Simulation summary

formula; symmetry; method; volume [Å³ per atom]
IrCuAl4; P4/mcc; r2SCAN; 15.5
Na2LiAgAu2C6; C2; PBEsol; 19.3